We ran r²SCAN on the metal atom (of those within 4 Å) whose 1s level changes most at an O vacancy (charge +2) in InGaZnO$_4$ (amorphous, low density, 5.24 g/cm³) (remark: such values missed their lab check, which had only other elements; a learned potential made the glass; some sites aren't minima in HSE06; some sites include a lasting rearrangement of the glass) and found that its absolute value of C_Q(¹¹⁵In), averaged over 6 In-occupied sites is 369 MHz, its minimum magnitude of the ¹¹⁵In quadrupolar coupling constant C_Q over 6 In sites is 263 MHz, its unsigned quadrupolar coupling C_Q of the ¹¹⁵In nucleus, greatest value among 6 sites where the species is In is 665 MHz and its variability (1 SD) in the magnitude of the ¹¹⁵In QCC (C_Q) across 6 In-occupied sites is 150 MHz.

We ran r²SCAN on a metal with a share of the trapped electrons at an O vacancy holding one H (charge -1; with two electrons trapped on metals) in a-InZnO (In:Zn = 1:5) (remark: such values missed their lab check, which had only other elements; a learned potential made the glass; most sites may ionize in a larger cell; some sites include a lasting rearrangement of the glass; most sites are probably less stable than at charge +1) and found that its absolute value of C_Q(¹¹⁵In), averaged over 10 In-occupied sites is 287 MHz, its minimum magnitude of the ¹¹⁵In quadrupolar coupling constant C_Q over 10 In sites is 123 MHz, its unsigned quadrupolar coupling C_Q of the ¹¹⁵In nucleus, greatest value among 10 sites where the species is In is 454 MHz and its variability (1 SD) in the magnitude of the ¹¹⁵In QCC (C_Q) across 10 In-occupied sites is 102 MHz.

We ran r²SCAN on the metal atom (of those within 4 Å) whose 1s level changes most at interstitial H (charge +1) in amorphous In-Zn oxide (In:Zn = 5:1) (remark: such values missed their lab check, which had only other elements; a learned potential made the glass; some sites include a lasting rearrangement of the glass) and found that its ¹¹⁵In C_Q magnitude (mean of the 7 sites with 6 O neighbors) is 137 MHz.